Within r2SCAN meta-GGA, IrMoO6Ru in No. 164 is found to have a lattice constant a of 3.489 Å, a lattice constant c of 16.64 Å, a density of 9.188 g/cm³, a mean distance to the nearest neighbour of 2.086 Å, a shortest distance from Ru to its first shell of neighbours of 2.065 Å and a longest distance from Ru to its first shell of neighbours of 2.129 Å.

Within r2SCAN meta-GGA, SbP in C2/m (at 0.5 GPa) is found to have a lattice constant a of 11.73 Å, a lattice constant b of 3.191 Å, a lattice constant c of 6.109 Å, a density of 4.642 g/cm³, a mean distance to the nearest neighbour of 2.386 Å and a shortest distance from P to its first shell of neighbours of 2.201 Å.